{"compound": "ordered Ga0.25Al0.75N", "space_group": "Pmn2_1", "system": "holes", "method": "r2SCAN + spin-orbit coupling", "thermoelectric power at 600 K and a carrier density of 1e+18 cm⁻³ [μV K⁻¹]": 692, "thermoelectric power at 600 K and a carrier density of 1e+19 cm⁻³ [μV K⁻¹]": 495, "thermoelectric power at 600 K and a carrier density of 1e+20 cm⁻³ [μV K⁻¹]": 305, "thermoelectric power at 600 K and a carrier density of 1e+21 cm⁻³ [μV K⁻¹]": 159}
{"compound": "orthorhombic BeSiN2", "space_group": "Pna21", "system": "holes", "method": "HSE06 + spin-orbit coupling", "thermoelectric power at 600 K and a carrier density of 1e+18 cm⁻³ [μV K⁻¹]": 741, "thermoelectric power at 600 K and a carrier density of 1e+19 cm⁻³ [μV K⁻¹]": 543, "thermoelectric power at 600 K and a carrier density of 1e+20 cm⁻³ [μV K⁻¹]": 348, "thermoelectric power at 600 K and a carrier density of 1e+21 cm⁻³ [μV K⁻¹]": 169}
{"compound": "Zr3Ba4O10", "space_group": "I4/mmm", "system": "holes", "method": "HSE06 + spin-orbit coupling", "thermoelectric power at 600 K and a carrier density of 1e+18 cm⁻³ [μV K⁻¹]": 802, "thermoelectric power at 600 K and a carrier density of 1e+19 cm⁻³ [μV K⁻¹]": 604, "thermoelectric power at 600 K and a carrier density of 1e+20 cm⁻³ [μV K⁻¹]": 406, "thermoelectric power at 600 K and a carrier density of 1e+21 cm⁻³ [μV K⁻¹]": 209}
{"compound": "Zn2BaP2", "space_group": "I4/mmm", "system": "electrons", "method": "r2SCAN + spin-orbit coupling", "remark": "The undoped crystal's own electrons and holes change the coefficient by 10 μV/K or more up to 10¹⁸ per cm³ at 300 K, up to 10¹⁹ at 600 K and up to 10¹⁹ at 900 K, and the second set's often at heavier doping and lower temperature too. Those values hang on the gap, and on giving electrons and holes the same relaxation time. r2SCAN usually makes a gap too narrow. HSE06 gives these bands a gap of 0.53 eV", "thermoelectric power at 600 K and a carrier density of 1e+18 cm⁻³ [μV K⁻¹]": -77, "thermoelectric power at 600 K and a carrier density of 1e+19 cm⁻³ [μV K⁻¹]": -172, "thermoelectric power at 600 K and a carrier density of 1e+20 cm⁻³ [μV K⁻¹]": -98}
{"compound": "germanium(IV) sulfide (GeS2)", "space_group": "I-42d", "system": "electrons", "method": "r2SCAN + spin-orbit coupling", "thermoelectric power at 600 K and a carrier density of 1e+18 cm⁻³ [μV K⁻¹]": -680, "thermoelectric power at 600 K and a carrier density of 1e+19 cm⁻³ [μV K⁻¹]": -482, "thermoelectric power at 600 K and a carrier density of 1e+20 cm⁻³ [μV K⁻¹]": -288, "thermoelectric power at 600 K and a carrier density of 1e+21 cm⁻³ [μV K⁻¹]": -131}
{"compound": "barium metaphosphate (BaP2O6)", "space_group": "P2_12_12_1", "system": "holes", "method": "r2SCAN + spin-orbit coupling", "remark": "The holes are so heavy that they may hop rather than move in bands, which the calculation assumes", "thermoelectric power at 600 K and a carrier density of 1e+18 cm⁻³ [μV K⁻¹]": 793, "thermoelectric power at 600 K and a carrier density of 1e+19 cm⁻³ [μV K⁻¹]": 595, "thermoelectric power at 600 K and a carrier density of 1e+20 cm⁻³ [μV K⁻¹]": 396, "thermoelectric power at 600 K and a carrier density of 1e+21 cm⁻³ [μV K⁻¹]": 196}
{"compound": "monoclinic InKRb2F6", "system": "holes", "method": "r2SCAN + spin-orbit coupling", "remark": "The holes are so heavy that they may hop rather than move in bands, which the calculation assumes", "thermoelectric power at 600 K and a carrier density of 1e+18 cm⁻³ [μV K⁻¹]": 873, "thermoelectric power at 600 K and a carrier density of 1e+19 cm⁻³ [μV K⁻¹]": 674, "thermoelectric power at 600 K and a carrier density of 1e+20 cm⁻³ [μV K⁻¹]": 476, "thermoelectric power at 600 K and a carrier density of 1e+21 cm⁻³ [μV K⁻¹]": 277}
{"compound": "Ta2Co2AlSb", "space_group": "I-42d", "system": "holes", "method": "r2SCAN + spin-orbit coupling", "remark": "The undoped crystal's own electrons and holes change the coefficient by 10 μV/K or more up to 10¹⁹ per cm³ at 900 K, and the second set's often at heavier doping and lower temperature too. Those values hang on the gap, and on giving electrons and holes the same relaxation time. HSE06 gives these bands a gap of 1.31 eV", "thermoelectric power at 600 K and a carrier density of 1e+18 cm⁻³ [μV K⁻¹]": 718, "thermoelectric power at 600 K and a carrier density of 1e+19 cm⁻³ [μV K⁻¹]": 521, "thermoelectric power at 600 K and a carrier density of 1e+20 cm⁻³ [μV K⁻¹]": 332, "thermoelectric power at 600 K and a carrier density of 1e+21 cm⁻³ [μV K⁻¹]": 180}
{"compound": "magnesium dimolybdate (MgMo2O7)", "space_group": "P2_1/c", "system": "holes", "method": "HSE06 + spin-orbit coupling", "remark": "The holes are so heavy that they may hop rather than move in bands, which the calculation assumes", "thermoelectric power at 600 K and a carrier density of 1e+18 cm⁻³ [μV K⁻¹]": 829, "thermoelectric power at 600 K and a carrier density of 1e+19 cm⁻³ [μV K⁻¹]": 631, "thermoelectric power at 600 K and a carrier density of 1e+20 cm⁻³ [μV K⁻¹]": 433, "thermoelectric power at 600 K and a carrier density of 1e+21 cm⁻³ [μV K⁻¹]": 234}
{"compound": "Cd3O2S", "space_group": "Cc", "system": "holes", "method": "r2SCAN + spin-orbit coupling", "remark": "The undoped crystal's own electrons and holes change the coefficient by 10 μV/K or more up to 10¹⁹ per cm³ at 600 K and up to 10²⁰ at 900 K, and the second set's often at heavier doping and lower temperature too. Those values, of which some even have their sign reversed, hang on the gap, and on giving electrons and holes the same relaxation time. r2SCAN usually makes a gap too narrow. HSE06 gives these bands a gap of 1.14 eV", "thermoelectric power at 600 K and a carrier density of 1e+18 cm⁻³ [μV K⁻¹]": -24, "thermoelectric power at 600 K and a carrier density of 1e+19 cm⁻³ [μV K⁻¹]": 475, "thermoelectric power at 600 K and a carrier density of 1e+20 cm⁻³ [μV K⁻¹]": 309, "thermoelectric power at 600 K and a carrier density of 1e+21 cm⁻³ [μV K⁻¹]": 154}
{"compound": "sodium trichloromercurate (NaHgCl3)", "space_group": "Pnma", "system": "electrons", "method": "r2SCAN + spin-orbit coupling", "thermoelectric power at 600 K and a carrier density of 1e+18 cm⁻³ [μV K⁻¹]": -517, "thermoelectric power at 600 K and a carrier density of 1e+19 cm⁻³ [μV K⁻¹]": -321, "thermoelectric power at 600 K and a carrier density of 1e+20 cm⁻³ [μV K⁻¹]": -140, "thermoelectric power at 600 K and a carrier density of 1e+21 cm⁻³ [μV K⁻¹]": -34}
{"compound": "Pb4SeBr6", "space_group": "Imm2", "system": "electrons", "method": "HSE06 + spin-orbit coupling", "thermoelectric power at 600 K and a carrier density of 1e+18 cm⁻³ [μV K⁻¹]": -563, "thermoelectric power at 600 K and a carrier density of 1e+19 cm⁻³ [μV K⁻¹]": -367, "thermoelectric power at 600 K and a carrier density of 1e+20 cm⁻³ [μV K⁻¹]": -189, "thermoelectric power at 600 K and a carrier density of 1e+21 cm⁻³ [μV K⁻¹]": -52}
{"compound": "In2Bi4S9", "space_group": "P-3c1", "system": "electrons", "method": "r2SCAN + spin-orbit coupling", "remark": "The undoped crystal's own electrons and holes change the coefficient by 10 μV/K or more up to 10¹⁹ per cm³ at 900 K, and the second set's often at heavier doping and lower temperature too. Those values hang on the gap, and on giving electrons and holes the same relaxation time. r2SCAN usually makes a gap too narrow. HSE06 gives these bands a gap of 0.86 eV", "thermoelectric power at 600 K and a carrier density of 1e+18 cm⁻³ [μV K⁻¹]": -473, "thermoelectric power at 600 K and a carrier density of 1e+19 cm⁻³ [μV K⁻¹]": -285, "thermoelectric power at 600 K and a carrier density of 1e+20 cm⁻³ [μV K⁻¹]": -131, "thermoelectric power at 600 K and a carrier density of 1e+21 cm⁻³ [μV K⁻¹]": -61}
{"compound": "In3AsS3", "space_group": "Cm", "system": "holes", "method": "HSE06 + spin-orbit coupling", "thermoelectric power at 600 K and a carrier density of 1e+18 cm⁻³ [μV K⁻¹]": 640, "thermoelectric power at 600 K and a carrier density of 1e+19 cm⁻³ [μV K⁻¹]": 442, "thermoelectric power at 600 K and a carrier density of 1e+20 cm⁻³ [μV K⁻¹]": 244, "thermoelectric power at 600 K and a carrier density of 1e+21 cm⁻³ [μV K⁻¹]": 57}
{"compound": "AgB3O5", "space_group": "Pna2_1", "system": "electrons", "method": "r2SCAN + spin-orbit coupling", "thermoelectric power at 600 K and a carrier density of 1e+18 cm⁻³ [μV K⁻¹]": -575, "thermoelectric power at 600 K and a carrier density of 1e+19 cm⁻³ [μV K⁻¹]": -378, "thermoelectric power at 600 K and a carrier density of 1e+20 cm⁻³ [μV K⁻¹]": -191, "thermoelectric power at 600 K and a carrier density of 1e+21 cm⁻³ [μV K⁻¹]": -61}
{"compound": "Ba2AlTe4", "space_group": "P21/m", "system": "holes", "method": "HSE06 + spin-orbit coupling", "thermoelectric power at 600 K and a carrier density of 1e+18 cm⁻³ [μV K⁻¹]": 1, "thermoelectric power at 600 K and a carrier density of 1e+19 cm⁻³ [μV K⁻¹]": 1, "thermoelectric power at 600 K and a carrier density of 1e+20 cm⁻³ [μV K⁻¹]": 0, "thermoelectric power at 600 K and a carrier density of 1e+21 cm⁻³ [μV K⁻¹]": 3}
{"compound": "zinc germanate (Zn2GeO4)", "space_group": "R-3", "system": "electrons", "method": "r2SCAN + spin-orbit coupling", "thermoelectric power at 600 K and a carrier density of 1e+18 cm⁻³ [μV K⁻¹]": -431, "thermoelectric power at 600 K and a carrier density of 1e+19 cm⁻³ [μV K⁻¹]": -239, "thermoelectric power at 600 K and a carrier density of 1e+20 cm⁻³ [μV K⁻¹]": -85}
{"compound": "SnZnMgSe4", "space_group": "I-4", "system": "holes", "method": "HSE06 + spin-orbit coupling", "thermoelectric power at 600 K and a carrier density of 1e+18 cm⁻³ [μV K⁻¹]": 636, "thermoelectric power at 600 K and a carrier density of 1e+19 cm⁻³ [μV K⁻¹]": 440, "thermoelectric power at 600 K and a carrier density of 1e+20 cm⁻³ [μV K⁻¹]": 256, "thermoelectric power at 600 K and a carrier density of 1e+21 cm⁻³ [μV K⁻¹]": 111}
{"compound": "Ta3InO9", "space_group": "P2_1/m", "system": "electrons", "method": "r2SCAN + spin-orbit coupling", "thermoelectric power at 600 K and a carrier density of 1e+18 cm⁻³ [μV K⁻¹]": -608, "thermoelectric power at 600 K and a carrier density of 1e+19 cm⁻³ [μV K⁻¹]": -411, "thermoelectric power at 600 K and a carrier density of 1e+20 cm⁻³ [μV K⁻¹]": -223, "thermoelectric power at 600 K and a carrier density of 1e+21 cm⁻³ [μV K⁻¹]": -90}
{"compound": "BeZn3S4", "space_group": "I-42m", "system": "holes", "method": "HSE06 + spin-orbit coupling", "thermoelectric power at 600 K and a carrier density of 1e+18 cm⁻³ [μV K⁻¹]": 679, "thermoelectric power at 600 K and a carrier density of 1e+19 cm⁻³ [μV K⁻¹]": 481, "thermoelectric power at 600 K and a carrier density of 1e+20 cm⁻³ [μV K⁻¹]": 289, "thermoelectric power at 600 K and a carrier density of 1e+21 cm⁻³ [μV K⁻¹]": 123}
{"compound": "ordered ZnSn0.5Si0.5N2", "space_group": "Pmn2_1", "system": "electrons", "method": "r2SCAN + spin-orbit coupling", "thermoelectric power at 600 K and a carrier density of 1e+18 cm⁻³ [μV K⁻¹]": -394, "thermoelectric power at 600 K and a carrier density of 1e+19 cm⁻³ [μV K⁻¹]": -205, "thermoelectric power at 600 K and a carrier density of 1e+20 cm⁻³ [μV K⁻¹]": -69}
{"compound": "cubic potassium cesium antimonide", "system": "holes", "method": "HSE06 + spin-orbit coupling", "thermoelectric power at 600 K and a carrier density of 1e+18 cm⁻³ [μV K⁻¹]": 719, "thermoelectric power at 600 K and a carrier density of 1e+19 cm⁻³ [μV K⁻¹]": 521, "thermoelectric power at 600 K and a carrier density of 1e+20 cm⁻³ [μV K⁻¹]": 324, "thermoelectric power at 600 K and a carrier density of 1e+21 cm⁻³ [μV K⁻¹]": 137}
{"compound": "Ag2CdSiSe4", "space_group": "I-42m", "system": "holes", "method": "r2SCAN + spin-orbit coupling", "remark": "The undoped crystal's own electrons and holes change the coefficient by 10 μV/K or more up to 10¹⁹ per cm³ at 900 K, and the second set's often at heavier doping and lower temperature too. Those values hang on the gap, and on giving electrons and holes the same relaxation time. r2SCAN usually makes a gap too narrow. HSE06 gives these bands a gap of 1.40 eV", "thermoelectric power at 600 K and a carrier density of 1e+18 cm⁻³ [μV K⁻¹]": 678, "thermoelectric power at 600 K and a carrier density of 1e+19 cm⁻³ [μV K⁻¹]": 482, "thermoelectric power at 600 K and a carrier density of 1e+20 cm⁻³ [μV K⁻¹]": 287, "thermoelectric power at 600 K and a carrier density of 1e+21 cm⁻³ [μV K⁻¹]": 120}
{"compound": "Nd4O4Se3", "space_group": "Amm2", "system": "electrons", "method": "r2SCAN + spin-orbit coupling", "thermoelectric power at 600 K and a carrier density of 1e+18 cm⁻³ [μV K⁻¹]": -587, "thermoelectric power at 600 K and a carrier density of 1e+19 cm⁻³ [μV K⁻¹]": -390, "thermoelectric power at 600 K and a carrier density of 1e+20 cm⁻³ [μV K⁻¹]": -208, "thermoelectric power at 600 K and a carrier density of 1e+21 cm⁻³ [μV K⁻¹]": -68}